Simulation summary

amorphous oxide with a metal composition of In:Ga:Zn = 3:1:2, O atom (bonded to 2 Ga and 2 Zn; 3.48 Å from the defect) at interstitial H (charge -1; as a hydroxyl; nearest metals Zn at 2.5 Å, Ga at 2.9 Å, In at 2.9 Å, Ga at 2.9 Å and In at 3.0 Å) / r2SCAN (remark: such values missed their lab check; a learned potential made the glass; it may ionize in a larger cell; metals trap two of the electrons, and in HSE06 such forms are almost never as stable as charge +1; the sign means little, as η is near 1) / ¹⁷O quadrupolar coupling constant C_Q -2.73 MHz / EFG asymmetry parameter η 0.97
gaseous TaEtCl3, name: trichloro(ethyl)tantalum / binary-encounter-Bethe (BEB) theory on Hartree-Fock orbitals with an ωB97M-V threshold (remark: not checked against measurements; Hartree-Fock's electronic state may differ from DFT's) / peak value of the total electron ionisation cross-section Q_ion 18.6 Å² / electron ionization (EI) cross-section peak energy 72 eV
HfSiO₄ (I4₁/amd, no. 141), Zn on the Si site / DD-RSH-CAM / zero-phonon line energy E_ZPL for capture of an electron by the defect with charge -1 5.99 eV / E_rel (e⁻ capture at q = -1) 1.54 eV / mean phonon energy Eph for capture of an electron by the -1 charge state 52 meV / S (Huang–Rhys, lower bound) for e⁻ capture at q = -1 29.6 / configuration-coordinate crossing-point barrier for electron capture by the -1 charge state 3.22 eV / vertical emission energy for radiative electron capture by the -1 state 4.45 eV
β-Si3N4(0001) with 6.0 NH2 and 6.0 NH per nm², reaction N-H* + Ru(EtCp)2 → N-Ru(EtCp)* + EtCpH (first ligand exchange), 1.50 nm² cell / r²SCAN+rVV10 / change in activation energy on including ZPE, with the adsorbed state as the initial state -0.15 eV / ZPE correction to the transition state energy, referenced to the separated reactants -0.14 eV / change in zero-point energy on adsorption, before reaction 0.01 eV / zero-point vibrational contribution to the energy of reaction, from isolated reactants to isolated products -0.04 eV